{"compound": "rearranged form of amorphous InGaZnO4 with OH, after adsorbing 3.4 HF per nm²", "system": "removal of one surface atom as ZnF2(g), 1.16 nm² cell", "method": "r²SCAN+rVV10", "remark": "not checked against measurements; a rebuilt layer, which a real surface needn't reach; an upper bound; one patch of a glass that a learned potential made", "ΔE_removal at the most favorable site found, with any ligands drawn from the surface [eV]": 4.52}